First-principles data

| compound | symmetry | case | theory | remark | result |
|---|---|---|---|---|---|
| gaseous LaCl2(OtBu) | - | name: (tert-butoxo)dichlorolanthanum | binary-encounter-Bethe (BEB) theory on G0W0 levels//ωB97X-D3(BJ) | not checked against measurements | peak total electron-impact ionization cross section 26.0 Å²; electron energy at the peak of the ionization cross section 72 eV |
| amorphous mixed oxide of indium, gallium and zinc in the atomic proportions 1:1:4 | - | O atom (bonded to 1 In, 1 Ga and 2 Zn; 2.82 Å from the defect) at an O vacancy holding one H (charge -1; as H on metal; the missing O was bonded to 1 Ga and 2 Zn; nearest metals Ga at 1.6 Å, Zn at 1.7 Å, Zn at 2.3 Å, Zn at 3.1 Å and Zn at 3.2 Å) | LAK on r²SCAN geometries | such values missed their lab check; a learned potential made the glass; metals trap two of the electrons, and in HSE06 such forms are almost never as stable as charge +1; the sign means little, as η is near 1 | quadrupole coupling C_Q of ¹⁷O 2.48 MHz |
| a bilayer of GaSe-type GaInS2 (S-Ga-In-S from the bottom) on PtSe2 sliding from AbC AbbA to AbC BccB stacking | - | sites lettered from the bottom, anions in capitals, strained to a common lattice | HSE06-D3(BJ) on r²SCAN+rVV10 geometries | not checked against measurements | change in the electrostatic potential step (vacuum above minus below) -78.8 mV; switchable 2D polarization (half the magnitude of the change in the vertical dipole per area) 0.349 pC/m |
| amorphous Ga-Zn-O with Ga:Zn = 1:5 | - | O atom (bonded to 1 Ga and 3 Zn; 2.57 Å from the defect) at an O vacancy with one H 2.5 Å away (charge -1; as H on metal; the missing O was bonded to 1 Ga and 3 Zn; the metals nearest to the vacant site are Ga at 1.6 Å, Zn at 1.6 Å, Zn at 1.7 Å, Zn at 2.5 Å and Ga at 3.2 Å) | HSE06 on r²SCAN geometries | such values missed their lab check; a learned potential made the glass; metals trap two of the electrons, and in HSE06 such forms are almost never as stable as charge +1 | quadrupole coupling C_Q of ¹⁷O 4.68 MHz |
| Si0.5Ge0.5 biaxially strained to match the underlying Si(001) substrate | - | Ge atom (bonded to 3 Si at 2.38 to 2.42 Å and 1 Ge at 2.43 Å; 3.8 Å from the defect's centre; 0.7 Å into the Si0.5Ge0.5 from the interface) at a Ge vacancy (charge -1; spin moment 1 μB; 3.5 Å into the Si0.5Ge0.5 from the interface) in a stack | PBEsol ΔSCF on HSE06 geometries | atoms' shifts narrowly missed their lab check; one small model of the interface; the mean of any spin-split line | core-level Ge 2p binding-energy shift (relative to the same atom without the defect) -0.30 eV |
| 6-layer MoS2 film with layer sequence AbA CaC AbA BcB CaC AbA | - | stacking order: bottom → top, anions: uppercase | LDA | not checked against measurements | lattice constant (fixed at the lone layer's) 3.120 Å; electrostatic potential step (vacuum above minus below) -249.5 mV; out-of-plane 2D polarization (positive upward) -2.209 pC/m |
| wurtzite AlN | P63mc | C on N's site next to C on N's site, charge +1, spin 1/2, about Cs symmetry, nucleus: Al with 2 N at 1.82 Å and 2 C at 1.87 to 1.97 Å, 1.87 Å from the atom with the most spin | PBEsol on HSE06 geometries | this charge is never the stable one | quadrupole coupling eQVzz/h of ²⁷Al 15.5 MHz; net spin on the atom (in its Voronoi cell) 0.001 electrons |
| amorphous mixed oxide of indium, gallium and zinc in the atomic proportions 3:1:1 | - | In atom (bonded to 4 O; to 5 O without the defect; 2.43 Å from the defect) at an O vacancy (charge 0; the missing O was bonded to 4 In; nearest metals In at 1.8 Å, In at 2.1 Å, In at 2.4 Å, In at 2.6 Å and In at 3.8 Å) | r²SCAN | not checked against measurements; a learned potential made the glass; with the core hole its sign may differ | initial-state In 1s binding-energy shift (relative to its element's mean in the defect-free film) 0.71 eV; initial-state In 1s binding-energy shift (relative to the same atom without the defect) 0.39 eV |
| amorphous Ga-Zn-O with Ga:Zn = 2:1 | - | O atom (bonded to 2 Ga and 1 Zn; 2.99 Å from the defect) at interstitial H (charge -1; as H on metal; nearest metals Ga at 1.5 Å, Zn at 2.4 Å, Ga at 2.5 Å, Ga at 2.9 Å and Ga at 3.3 Å) | r²SCAN | not checked against measurements; a learned potential made the glass; usually not the lowest form at this charge; without the cell's charged background, about 0.2 eV higher per unit of positive charge; with the core hole its sign may differ | initial-state O 1s binding-energy shift (relative to its element's mean in the defect-free film) 0.15 eV; initial-state O 1s binding-energy shift (relative to the same atom without the defect) 0.09 eV |
| H⁺ release from aqueous [Ba(OH)(H2O)7]⁺ to form dissolved [Ba(OH)2(H2O)6] | - | - | r²SCAN-D4/SMD//B3LYP-D4 with no outer waters and a literature proton hydration energy | the same calculation in ωB97M-V/SMD missed its lab check; the method's mean absolute error on like measurements is 4.0 log units | pKa at 25 °C 15.5 |
| Ru(0001)-(2×2) with 0.25 ML of O in hcp sites | - | Si atom (bonded to 2 H and 2 N) of intact adsorbed SiH2(NHtBu)2, θ = 0.57 nm⁻² | PBEsol ΔSCF on r²SCAN+rVV10 geometries | its lab check passed, but had no case like this; at best metastable, as a reacted form is lower | core-level Si 2p3/2 binding energy (from the Fermi level, calibrated to one measured line) 100.67 eV |
| amorphous In-Zn oxide (In:Zn = 1:5) | - | O atom (neighbours Zn at 1.91 Å (which has 2 O), Zn at 2.00 Å (4 O), Zn at 2.09 Å (4 O), In at 2.24 Å (6 O); 2.84 Å from the defect) at an O vacancy (charge 0; the missing O was bonded to 1 In and 3 Zn; nearest metals Zn at 1.3 Å, Zn at 1.5 Å, Zn at 2.1 Å, In at 2.6 Å and In at 3.4 Å) | LAK with a full core hole on r²SCAN geometries | such values missed their lab check; a learned potential made the glass; includes a lasting rearrangement of the glass | shift of the onset of the O K-edge absorption (relative to the same atom without the defect) -0.14 eV; shift of the centroid of the O K-edge absorption (relative to the same atom without the defect) -0.17 eV |